Computed values

adsorbate-free W(110), surface W atom (bonded to 10 W, and to F of the adsorbate; level with the adsorbate-free surface's top heavy atom; one of 4 alike) beside the adsorbed product of the step WF6 → WF5* + F*, coverage 0.88 × 10¹⁴ cm⁻² by RPBE ΔSCF on r2SCAN+rVV10 geometries (remark: its lab check passed, but had no case like this; the product may have lower forms) => W 4f7/2 XPS peak position on a Fermi-referenced binding-energy scale calibrated with one measured line 31.42 eV, binding energy offset of the tungsten 4f7/2 photoemission peak from the substrate's own peak 0.03 eV